Co3Ge2SiTi3 (P3), gallium at the germanium position (next to 6 Co and 3 Ti), 1/6 substitution; PET-OMAD-S (machine-learned potential); substitution energy: 0.54 eV
CO2 (P3_121), germanium at the carbon position, 1/9 substitution; GGA-PBEsol; lattice constant a: 4.227 Å; lattice constant c: 4.662 Å; mean distance from the doped site to its 4 nearest neighbours: 1.729 Å; change in volume per atom: 8.432 %
GaNbO4(1 1 0) (C2/m), 7.2 Å slab; r²SCAN (remark: doubtful: it includes the strain energy of another functional's geometry); surface energy: 0.71 J/m²
CoNi3Si8 (Pm-3m), neutral vacant nickel site, periodic cell with 24 atoms; GGA-PBE; mean outward shift of the defect site's first shell of neighbours: -0.049 Å; largest shift of a host atom: 0.268 Å
rhombohedral O3V2(0001), 4.7 Å slab; CHGNet 0.3.0 (machine-learned potential); surface energy: 0.97 J/m²
Bi2GaSbTe6, freestanding sheet; GGA-PBE (remark: doubtful: the cell and its end members may not have kept one structure); energy of mixing from Bi3SbTe6 and Ga3SbTe6 as such sheets: 36.46 meV/atom
BiFe2O6Ti (R3), lead at the iron position (6-fold site), 1/8 substitution; GGA-PBEsol (remark: not the ground state; doubtful); substitution energy: -0.08 eV
CaAl2CGe (P3m1), neutral Ge vacancy, 30-atom cell, from the pure elements; MACE-MPA-0 (machine-learned potential) (remark: doubtful: it relaxed to a cell whose proportions differ from the given one's by over 8%); formation energy: 0.61 eV